[r²SCAN] CaPd4P2 [No. 136], Sc_Ca, 1 in 4: a = 7.725 Å, c lattice constant = 3.728 Å, average bond length at the dopant site (20 nearest neighbors) = 3.250 Å, relative change in volume per atom = -1.003 %
[LDA] Zr5C3N2 [No. 12], Mo_Zr (site 3 of 3), 1 in 15 (remark: doubtful: it includes the strain energy of another functional's geometry): ΔE_sub = 2.7 eV
[r²SCAN] Nb2Al3Pt3 [No. 59]: volume per atom = 16 A^3/atom
[GGA-PBEsol] (1 0 0) BaMnP surface [No. 129], 3.8 Å film: WF = 3.3 eV
[HSE] Cd3Zn3Se5Te [Cm], Al substituting for Cd (site 2 of 3), 1 in 9 (remark: doubtful: it includes the strain energy of another functional's geometry): ΔE_sub = 0.8 eV
[GGA-PBEsol] La4MnOSe6 [No. 186]: largest local magnetic moment (spin contribution) = 4.176 μ_B
[rev-vdW-DF2] Ge2SeTe [Pmc21]: frequency of the lowest Γ-point optical mode (negative values denote imaginary frequencies) = 18.90 cm-1
[HSE] Ta5NbMo6 [No. 71], neutral Nb_Ta (site 1 of 3), 24-atom cell: density of states N(E) averaged over approximately E_F ± 0.4 eV = 0.644 states/eV per atom
[HSE] HfZrCTe [No. 186], neutral Te_Hf, 32-atom cell: density of states N(E) averaged over approximately E_F ± 0.4 eV = 0.227 states/eV per atom
[r²SCAN] beta-gallium(III) selenide, P_Ga (site 2 of 2), 1 in 12: ΔE_sub = 2.6 eV
[r2SCAN+rVV10] Li2GeF6 [P42/mnm], (101) surface, 8.1 Å film: ionization potential (IP) = 9.3 eV
[PET-OMAD-S (machine-learned potential)] (1 1 0) WIr2Ga surface [No. 123], 4.0 Å film: γ_surf = 2.6 J m-2
[r²SCAN] Ca2Pt2In3Sn [No. 8]: density of states N(E) averaged over approximately E_F ± 0.4 eV = 0.347 states/eV per atom
[r²SCAN] (11-20) YAu2In surface [No. 194], 9.4 Å film: density of states N(E) averaged over approximately E_F ± 0.2 eV = 0.591 states/eV per atom
[HSE] 2H-molybdenum ditelluride: theoretical largest gap near E_F = 1.196 eV, theoretical energy separation between the highest filled and lowest empty states = 1.196 eV [observed: band gap = 1.0 eV (2H, indirect, bulk)]
[MACE-MPA-0 (machine-learned potential)] SbAsO3, neutral As_Sb in a sheet, 30-atom cell, from the pure elements: energy of formation = 0.4 eV
[GGA-PBEsol] AgCu4 [P4/nmm], Co substituting for Cu (site 3 of 4), 12.5% Co: a = 2.638 Å, c lattice constant = 17.75 Å, average bond length at the dopant site (12 nearest neighbors) = 2.609 Å, relative change in volume per atom = -0.656 %
[HSE] CsLiTlBi [R3m], neutral Bi interstitial, 32-atom cell: theoretical largest gap near E_F = 0.404 eV, theoretical energy separation between the highest filled and lowest empty states = 0.000 eV
[GGA-PBEsol] BaCrP2O7 [No. 2], neutral V_O (site 6 of 7), 44-atom cell: total spin moment m_s of the cell = 16 μ_B, largest local magnetic moment (spin contribution) = 3.233 μ_B
[LDA] tetragonal germanium disulfide [No. 122] (remark: doubtful: it relaxed to a cell whose proportions differ from the given one's by over 8%): theoretical bandgap energy = 1.7 eV [observed: GeS2 (phase not stated): band gap = 3.4 eV]
[GGA-PBEsol] ZrPdAg [I4mm], (110) surface, 9.8 Å film: theoretical bandgap energy = 0.0 eV
[r²SCAN] PdCoNiSn4 [P1]: density of states N(E) averaged over approximately E_F ± 0.4 eV = 0.495 states/eV per atom, excess enthalpy over a mechanical mixture of C2/m PdNi2Sn4 and C2/m PdCo2Sn4 = -0.864 meV atom⁻¹
[HSE06+D3] CdBr2 (cadmium bromide) [No. 166], 2D slab, 3 layers: ionization potential (IP) = 8.1 eV
[r²SCAN] MnB3 [C2/m]: volume per atom = 7 A^3/atom